{"compound": "diamond cubic silicon", "space_group": "Fd-3m, no. 227", "system": "Au–N defect pair (Au_Si–N_Si), charge 0, spin 1, about C3v symmetry, nucleus: Si with 3 Si at 2.34 Å and 1 Au at 2.41 Å, 2.41 Å from the atom with the most spin, mean of 3 alike", "method": "PBEsol on HSE06 geometries", "remark": "the ground state is unsure", "∫(ρ↑ − ρ↓) dV over the atom's Voronoi cell [electrons]": 0.211}